Simulation summary

formula  space group  theory  ε2^inter(0.5 eV)  ε2^inter(0.75 eV)  ε2^inter(1 eV)  ε2^inter(1.25 eV)  ε2^inter(1.5 eV)  ε2^inter(2 eV)
Au5SiSb  P4/mmm  r2SCAN  47  39  42  43  36  32